First-principles data

Compound  Space group  Theory  Remark  Relative energy E_rel (reference: Pmn21 ordering) [meV per atom]
Sn2SSe  Cm  PET-OMat-S (machine-learned potential)  doubtful: it includes the strain energy of another functional's geometry  -0.412
Ge2SSe  Pmc21  PET-MAD-S 1.6 (machine-learned potential)  doubtful: it includes the strain energy of another functional's geometry  0.420